| Compound | Space group | Case | Method | Remark | Net moment [μB per atom] | experiment |
|---|---|---|---|---|---|---|
| CuF6Ru | P-31c | - | r2SCAN meta-GGA | - | 0.38 | - |
| GdAlH6 | R-3m | - | HSEsol | - | 0.88 | - |
| FeLa2O6Rh | R-3 | - | PBEsol+SOC | - | 0.50 | - |
| ErGa4Hf2 | I4/mmm | - | MS-B86bl | - | 0.41 | - |
| ZrCrSb | Pnma | +0.8% uniaxial strain along [010] | TM | - | 0.00 | - |
| Co4FeIn5 | P4/mmm | - | r2SCAN meta-GGA | - | 0.62 | - |
| CoNi4Al5 | P3m1 | at 2 GPa | HSE06 hybrid DFT | - | 0.26 | - |
| Cl6Ni2Pb | P-31m | - | revTPSS | - | 0.44 | - |
| GdCuSTe | R-3m | - | TASK | - | 1.75 | - |
| MnN2O2 | P-3m1 | - | TASK | - | 0.60 | - |
| Co4CuMnSn2 | P4/mmm | biaxially strained by +1.5% in the (001) plane | HISS | doubtful: it relaxed to a cell whose proportions differ from the given one's by over 8% | 1.41 | - |
| UNiSn5 | P4/mmm | - | PBEsol+SOC | - | 0.26 | - |
| BiMnO4 | I41/amd | ↑↓↑↓ spin order | r2SCAN meta-GGA | - | 0.00 | - |
| Co2NbSn | Fm-3m | - | SCAN | - | 0.75 | saturation moment per atom = 0.13 μB (L2_1) |
| Cr5CuSe8 | F-43m | biaxially strained by +2.4% in the (001) plane | r2SCAN meta-GGA | - | 1.07 | - |
| Fe2AgSe2 | I4/mmm | on the lattice of Fe2TlSe2 | DFT (PBEsol) | - | 1.08 | - |